DFT results

With HSE06 on r2SCAN geometries, we obtain for an O atom (bonded to 1 In, 1 Ga and 1 Zn at 1.93 to 2.06 Å) in InGaZnO4 in the amorphous state (defect-free, quenched sample 6) (remark: such values missed their lab check; a learned potential made the glass) a quadrupole coupling C_Q of ¹⁷O of 4.88 MHz.